| Formula | Symmetry | Functional | Remark | Excess enthalpy over a mechanical mixture of P213 FeSi and P213 FeGe [meV per atom] |
|---|---|---|---|---|
| ordered FeSi0.25Ge0.75 | R3, no. 146 | HSE06 | doubtful: it includes the strain energy of another functional's geometry | 26.95 |